DFT results

| Crystal | Space group | Case | Functional | Remark | Result |
|---|---|---|---|---|---|
| zinc-blende Ge₀.₅Si₀.₅ | F-43m | arsenic replacing silicon | r2SCAN with HSE06 band edges | a further charge may be stable; this method missed its lab check | maximum stable charge state, q_max 1 e; lowest charge state that is stable 0.00 e |
| ordered InAs₀.₂₅P₀.₇₅ | P-43m | interstitial sodium, an ordered alloy | r2SCAN+rVV10 with HSE06 band edges | a lower state may be missing | maximum stable charge state, q_max 1 e; lowest charge state that is stable 0.00 e |
| α-Al₂O₃ | R-3c | interstitial iron | r2SCAN with HSE06 band edges | a lower state may be missing; the carriers may be the host's own; a charge may not be stable; a further charge may be stable | maximum stable charge state, q_max 4 e |
| 3R-MoS2 | R3m | interstitial Cu | hybrid DFT (HSE06) | a lower state may be missing; this method missed its lab check | maximum stable charge state, q_max 1 e; lowest charge state that is stable 0.00 e |
| zinc-blende GaAs | F-43m | nickel replacing gallium | DD-RSH-CAM | this method missed its lab check | maximum stable charge state, q_max 0.00 e; lowest charge state that is stable -1 e |
| cubic TiSrO₃ | Pm-3m | molybdenum replacing titanium | hybrid DFT (HSE06) | - | maximum stable charge state, q_max 2 e; lowest charge state that is stable -1 e |
| h-BN | - | copper replacing boron | DD-RSH-CAM | this method missed its lab check | maximum stable charge state, q_max 1 e; lowest charge state that is stable -2 e |
| monoclinic As₂Se₃ | P2₁/c | bromine replacing selenium, on the 4e site with 2 As neighbours at a mean 2.43 Å | hybrid DFT (HSE06) | this method missed its lab check | maximum stable charge state, q_max 1 e; lowest charge state that is stable -1 e |
| bixbyite In₂O₃ | - | interstitial boron | DD-RSH-CAM | a lower state may be missing; this method missed its lab check | maximum stable charge state, q_max 3 e; lowest charge state that is stable 0.00 e |
| Dy2O3 | Ia-3 | Ta on Dy's site, on the 24d site with 6 O neighbours at a mean 2.28 Å | DD-RSH-CAM | - | maximum stable charge state, q_max 2 e; lowest charge state that is stable -1 e |
| YAl₃N₄ (yttrium aluminum nitride) | Cm | ruthenium replacing yttrium, an ordered alloy | DD-RSH-CAM | the carriers may be the host's own; a charge may not be stable | maximum stable charge state, q_max 3 e |
| cristobalite-like GeSe₂ | I-42d | interstitial chlorine | DD-RSH-CAM | a lower state may be missing; this method missed its lab check | maximum stable charge state, q_max 1 e; lowest charge state that is stable -1 e |
| 3C-SiC | F-43m | Mn on Si's site | hybrid DFT (HSE06) | this method missed its lab check | maximum stable charge state, q_max 1 e |
| InAl7N8 | Cm | Ru on In's site, an ordered alloy | r2SCAN with HSE06 band edges | - | maximum stable charge state, q_max 3 e |
| ordered Sc₀.₁₂₅Al₀.₈₇₅N | Cm | carbon replacing scandium, an ordered alloy | r2SCAN with HSE06 band edges | this method missed its lab check | maximum stable charge state, q_max 1 e; lowest charge state that is stable -1 e |
| Al₇BN₈ | Cm | magnesium replacing boron, an ordered alloy | hybrid DFT (HSE06) | a further charge may be stable; not checked against measurements | maximum stable charge state, q_max 0.00 e; lowest charge state that is stable -1 e |
| polar orthorhombic ZrO₂ | - | interstitial silver | hybrid DFT (HSE06) | a further charge may be stable; a lower state may be missing; the carriers may be the host's own; this method missed its lab check | maximum stable charge state, q_max 3 e; lowest charge state that is stable -1 e |
| InSb-I | - | hydrogen replacing antimony | r2SCAN+rVV10 with HSE06 band edges | a lower state may be missing; a charge may not be stable; a further charge may be stable; this method missed its lab check | maximum stable charge state, q_max 2 e |
| beta-Ga₂O₃ | - | phosphorus replacing oxygen, on the 4i site with 3 Ga neighbours at a mean 1.87 Å | hybrid DFT (HSE06) | a further charge may be stable; not checked against measurements | maximum stable charge state, q_max 5 e; lowest charge state that is stable -1 e |
| tetragonal TiBaO₃ | - | interstitial hydrogen | DD-RSH-CAM | the perfect host is probably unstable at 0 K; a lower state may be missing; this method missed its lab check | maximum stable charge state, q_max 1 e; lowest charge state that is stable 0.00 e |
| monoclinic HfO₂ | - | cadmium replacing hafnium | r2SCAN with HSE06 band edges | a further charge may be stable | maximum stable charge state, q_max 0.00 e; lowest charge state that is stable -2 e |
| cubic InP | F-43m | interstitial palladium | r2SCAN+rVV10 with HSE06 band edges | a lower state may be missing; a further charge may be stable | maximum stable charge state, q_max 1 e; lowest charge state that is stable 0.00 e |
| alpha-Si₃N₄ | - | niobium replacing silicon, on the 6c site with 4 N neighbours at a mean 1.74 Å | DD-RSH-CAM | a further charge may be stable; this method missed its lab check | maximum stable charge state, q_max 1 e |
| ordered Hf₀.₅Zr₀.₅O₂ | Cmmm | carbon replacing hafnium | hybrid DFT (HSE06) | a further charge may be stable; the carriers may be the host's own; a charge may not be stable | maximum stable charge state, q_max 4 e |
| wurtzite ZnO | - | carbon replacing oxygen | DD-RSH-CAM | a further charge may be stable | maximum stable charge state, q_max 4 e; lowest charge state that is stable -1 e |
| A-type La₂O₃ | - | sodium replacing lanthanum | r2SCAN with HSE06 band edges | a further charge may be stable | maximum stable charge state, q_max 0.00 e; lowest charge state that is stable -2 e |
| orthorhombic ZrPbO₃ | - | hydrogen replacing oxygen, on the 4g site with 2 Zr + 1 Pb neighbours at a mean 2.21 Å | hybrid DFT (HSE06) | this method missed its lab check | maximum stable charge state, q_max 1 e; lowest charge state that is stable -1 e |
| zinc-blende BP | F-43m | interstitial Ta | hybrid DFT (HSE06) | a lower state may be missing; a charge may not be stable; this method missed its lab check | maximum stable charge state, q_max 2 e |
| zinc-blende InAs | F-43m | interstitial nitrogen | DD-RSH-CAM | a lower state may be missing; this method missed its lab check | maximum stable charge state, q_max 1 e; lowest charge state that is stable 0.00 e |
| B adatom on a freestanding 2H-WS₂ monolayer | - | - | dielectric-dependent range-separated hybrid r2SCAN | - | highest thermodynamically stable charge state 1 e; stable charge state, min. -1 e |
| ordered Ge₀.₂₅Si₀.₇₅ | P-4m2 | interstitial iron, an ordered alloy | DD-RSH-CAM | a lower state may be missing; a charge may not be stable; a further charge may be stable; this method missed its lab check | maximum stable charge state, q_max 2 e |
| ordered Ga₀.₁₂₅Al₀.₈₇₅N | Cm | zinc replacing gallium, an ordered alloy | r2SCAN with HSE06 band edges | a further charge may be stable; this method missed its lab check | maximum stable charge state, q_max 0.00 e; lowest charge state that is stable -1 e |